First-principles data

strontium metasilicate (Pm-3m), point defect Ir_Sr, 1 in 8; r2SCAN+rVV10; net spin magnetic moment per cell: 3 μ_B; largest single-site spin moment (m_max): 2.475 μ_B
chalcopyrite copper gallium ditelluride, point defect Mn_Ga, 1 in 10; vdW-DF2 (remark: doubtful: the moment doesn't fit the electron count, so bands are partly filled on this k-mesh); net spin magnetic moment per cell: 4.166 μ_B; largest single-site spin moment (m_max): 3.909 μ_B
wolframite-type MgMoO4 (P2/c), Si substituting for O (next to 1 Mg and 2 Mo), 1 in 16; r2SCAN meta-GGA; net spin magnetic moment per cell: 0.000 μ_B
KIBr6 (P-1), neutral point defect Va_Br (next to 1 I), 24-atom cell; DFT (PBEsol); net spin magnetic moment per cell: 1 μ_B; largest single-site spin moment (m_max): 0.429 μ_B